Computed values

compound & system & method & remark & oxygen–oxygen bond length [Å] & maximum harmonic wavenumber ν̃_max of the defect atoms, host held fixed [cm⁻¹] & mean Bader charge on those oxygen atoms [e] \\
\hline
interstitial molecular O2 in low-density amorphous InGaZnO4 (ρ = 5.53 g/cm³) & charge -2, as a peroxide ion, with O bonded to Zn at 1.98 Å, Zn at 2.00 Å, and O bonded to Zn at 2.03 Å, In at 2.19 Å & r2SCAN & a learned potential made the glass & 1.483 & 870 & -0.69 \\